Calculated properties

Measurements on GaP (zinc-blende, F-43m) find a band gap of 2.3 eV (indirect). Calculations on GaP [P42/mnm] with HSE06 yield a calculated band gap of 1.87 eV. Calculations on cubic La₃CaAu [Pm-3m] with HSE06 yield a calculated band gap of 0.00 eV. Calculations on trigonal Bi₂O₂S (bismuth oxysulfide) [P-3m1] (under biaxial strain of +1% in the (0001) plane) with DD-r2SCANH yield a calculated band gap of 2.38 eV. Calculations on CaPd2Sn [R-3m] (+3% uniaxial strain along [1-100]) with HSE06 yield a calculated band gap of 0.00 eV. Calculations on monoclinic SnF₂Cl₂ [P2/c] (under 4.5 GPa) with HSE06+D3(BJ) yield a calculated band gap of 3.86 eV. Calculations on trigonal In₂Al₂P₃As [P3m1] with r2SCAN+rVV10 yield a calculated band gap of 1.34 eV. In experiments on ZnTe (F-43m) at ambient pressure, the band gap is 2.26 eV (bulk). Calculations on hexagonal ZnTe (zinc telluride) [P6₃mc] (under 2 GPa) with r2SCAN yield a calculated band gap of 1.99 eV. With r2SCAN, we obtain for tetragonal In₄BiSb₂Se [I-42m] a calculated band gap of 0.00 eV.